Within PBEsol on r2SCAN geometries, amorphous CaMgSi₂O₆ with one added Al atom (charge state q = +1, electron chemical potential at midgap, average over the cells' most stable sites) (remark: not checked against measurements; a learned potential made the glass) is found to have a solution energy with respect to elemental bulk Al of -0.95 eV and a solution energy relative to an isolated Al atom of -4.76 eV.